Computed values

WSc<sub>2</sub>O<sub>6</sub> [P4<sub>2</sub>/mnm] / r²SCAN / density 5.82 g/cm^3 / energy above the convex hull of competing phases 9 meV/atom / atomisation energy per atom 6.87 eV per atom
Ce2Tc [Pnma] / r²SCAN / density 8.34 g/cm^3 / energy above the convex hull of competing phases 9 meV/atom / atomisation energy per atom 4.85 eV per atom / N(E<sub>F</sub>) 1.63 per eV per atom
Ba<sub>2</sub>Sb [I4/mmm] / r2SCAN+rVV10 / density 5.15 g/cm^3 / atomisation energy per atom 3.52 eV per atom / N(E<sub>F</sub>) 0.448 per eV per atom [experiment: density 5.23 g/cm³ (La2Sb type, X-ray diffraction)]
YEuSi<sub>4</sub>N<sub>7</sub> [P6<sub>3</sub>mc] / r²SCAN / density 4.89 g/cm^3 / energy above the convex hull of competing phases 6 meV/atom / atomisation energy per atom 5.96 eV per atom
Nb<sub>3</sub>C [C222<sub>1</sub>], no spin / r²SCAN / density 7.83 g/cm^3 / atomisation energy per atom 7.07 eV per atom / N(E<sub>F</sub>) 0.376 per eV per atom
Sb<sub>8</sub>Se<sub>3</sub> [R-3m] / rVV10 / density 5.90 g/cm^3 / energy above the convex hull of competing phases 4 meV/atom / N(E<sub>F</sub>) 0.08 per eV per atom
ScY<sub>3</sub>O<sub>6</sub> [Ia-3] / r²SCAN / density 4.79 g/cm^3 / energy above the convex hull of competing phases 29 meV/atom / atomisation energy per atom 7.19 eV per atom
orthorhombic KClO<sub>4</sub> / r²SCAN / density 2.57 g/cm^3 / energy above the convex hull of competing phases 48 meV/atom / atomisation energy per atom 2.94 eV per atom [experiment: density 2.524 g/cm³ (284 K)]